DFT results

crystal & system & functional & remark & result \\
\hline
methylated amorphous SiO2 (a model of SiOCH), with 2.8 Si-CH3 and 1.4 OH per nm², carrying the product of O-H* + Ru(C6H6)(chd) → O-Ru(C6H6)(chd·H)* & reaction Ru(C6H6)(chd·H)* + H2 → RuH(C6H6)(chd·H)* + H* (with that H on an atom that held the fragment), supercell area of 1.45 nm² & ωB97M-V//r2SCAN+rVV10 & not checked against measurements; a lower path may exist; one patch of a glass that a learned potential made; the slab may have a lower form & activation energy E$_a$ referenced to the adsorbed state 1.35 eV; energy of the transition state with respect to the separated reactants 1.26 eV \\
otherwise H-covered Si(001) with a (2×1) reconstruction & reaction SiH3* + H* → SiH2* + H2(g) (elimination from an adsorbed fragment; the group's H leaves with the other site's H, and its Si atom bonds to that site) at neighbouring atoms of two dimers in one row (Si-SiH3 and Si-H), surface supercell of 2.36 nm² & RPBE//r2SCAN+rVV10 & not checked against measurements & forward activation energy 3.03 eV; E$_a$,rev (from adsorbed products) 1.92 eV \\